Simulation summary

At the DFT (r2SCAN) level, S4ScSiTl in P21/m shows a mean atomic volume of 23.6 Å³ per atom.
At the DFT (r2SCAN) level, Ba2SnSbO6 in Fm-3m shows an elastic shear modulus of 87.6 GPa, a Young modulus of 219 GPa, a lateral contraction ratio ν of 0.25, a ρ_calc of 6.90 g/cm³, a hydrostatic bulk modulus of 147 GPa and an elastic anisotropy (universal index) of 0.01.
According to DFT (r2SCAN), Al6Pd5Zn in P2/m has a CIELAB lightness of 75, an a* (CIELAB colour) of -2, a CIELAB b* of -1 and a C* (CIELAB color) of 2.
At the DFT (r2SCAN) level, Ge2La6RhS14 in P1 shows an average volume of lanthanum atoms by Bader partitioning of 20.8 Å^3, an average volume of rhodium atoms by Bader partitioning of 16.2 Å^3, an average volume of germanium atoms by Bader partitioning of 12.1 Å^3 and an average volume of sulfur atoms by Bader partitioning of 27.0 Å^3.